Calculated properties

[r2SCAN+D3(BJ)] monoclinic CuGaI4 (P2/m), under 6 GPa: calculated bandgap = 0.0 eV
[LAK] orthorhombic NiCu (Pmmn): calculated bandgap = 0.0 eV
[HSE06@PBE] trigonal Ga4SeS3 (P3m1), +0.8% equibiaxial strain in (0001): calculated bandgap = 1.9 eV
[GGA-PBEsol] GeSiO4 (C2/m), at 6 GPa: calculated bandgap = 3.2 eV
[r²SCAN] orthorhombic Au2ZnSnSe4 (Aem2): calculated bandgap = 0.0 eV
[GW (G₀W₀@PBE)] rhombohedral InGaAl2O6 (R3): calculated bandgap = 4.8 eV
[GGA-PBE] monoclinic ZnSiO3 (C2/m), uniaxially strained by +3% along [010], zero transverse strain: calculated bandgap = 2.5 eV
[GGA-PBE] rhombohedral MnFeCo3Ni3 (R-3m), +1.6% equibiaxial strain in (0001): calculated bandgap = 0.0 eV
[HSE06@PBE] Hf3S5Te, sheet, +1.5% biaxial strain in its plane: calculated bandgap = 2.0 eV
[r2SCAN+D3(BJ)] W3MoS2Te6 (Pm), -3.6% uniaxial strain along [100]: calculated bandgap = 0.0 eV
[rev-vdW-DF2] trigonal HfZrSe3Te (P3m1), +1% equibiaxial strain in (0001): calculated bandgap = 0.0 eV
[GGA-PBEsol] rutile SnO2, +1.5% strain applied along the [001] axis: calculated bandgap = 0.8 eV; vs experiment: unstrained SnO2 (tetragonal, P42/mnm): band gap 3.6 eV
[HSE06@PBE] tetragonal Ga3AlP4 (P-4m2), in the unit cell of Ga3AlAs4: calculated bandgap = 1.6 eV
[GGA-PBEsol] rhombohedral RuNi3Si4 (R3): calculated bandgap = 0.0 eV
[LDA] trigonal HgZnTe2 (P3m1): calculated bandgap = 0.0 eV
[RPBE] orthorhombic KLaTi2O6 (Amm2): calculated bandgap = 2.2 eV
[HSE] orthorhombic BaCaH4 (Pmn21), in the unit cell of SrCaH4: calculated bandgap = 2.8 eV
[TPSS] orthorhombic CaPbZr2O6 (Amm2): calculated bandgap = 3.3 eV
[HSE] Ge4S3Se, isolated sheet, in the unit cell of Sn4S3Se: calculated bandgap = 1.9 eV
[r²SCAN] tetragonal MgLuIn3Tl3 (P-4m2), +0.5% equibiaxial strain in (001): calculated bandgap = 0.0 eV
[HSE06@PBE] hexagonal La2O2S (P-3m1), +4.5% shear strain between [11-20] and [1-100]: calculated bandgap = 4.3 eV
[GLLB-SC] monoclinic Ge7Si5 (Cm): calculated bandgap = 0.9 eV
[r²SCAN] PbMnCl6 (Pmma), on the lattice of PbTiCl6: calculated bandgap = 0.0 eV
[RPBE] orthorhombic Ta3CN2 (Amm2), -3.6% (001) biaxial strain, out-of-plane dimension fixed: calculated bandgap = 0.0 eV